{"compound": "a-InGaZnO₄", "system": "O atom (neighbours In at 2.16 Å (which has 6 O), In at 2.19 Å (6 O), In at 2.20 Å (4 O), In at 2.24 Å (6 O); 3.47 Å from the defect) at interstitial H (charge -1; as H on metal; nearest metals Zn at 1.8 Å, In at 1.8 Å, In at 2.6 Å, In at 3.2 Å and Ga at 3.3 Å)", "method": "r²SCAN", "remark": "such values missed their lab check; a learned potential made the glass; usually not the lowest form at this charge; includes a lasting rearrangement of the glass", "electric quadrupole coupling constant C_Q of the O-17 nucleus [MHz]": -1.09, "electric field gradient asymmetry parameter": 0.36}